[DFT (r2SCAN)] Lu2NiSb4 in P-4m2: atomic volume = 23.9 Å³ per atom
[DFT (r2SCAN)] GdSi₂ in Fd3̄m, no. 227: magnetization M = 2.47 Bohr magnetons per atom